Calculations on a 2D slab of WMo₂S₄TeSe (biaxial in-plane strain ε = -1.5%) with DFT-PBEsol yield an energy relative to the unstrained cell of 7.108 meV/atom and a mean in-plane stress, positive in tension of -2.503 N/m.
Calculations on NaAlAsI [Fmmm] (-0.5% equibiaxial strain in (010)) with MACE-MPA-0+D3(BJ) (machine-learned potential) yield an energy relative to the unstrained cell of 0.305 meV/atom and a mean in-plane stress, positive in tension of -0.375 GPa.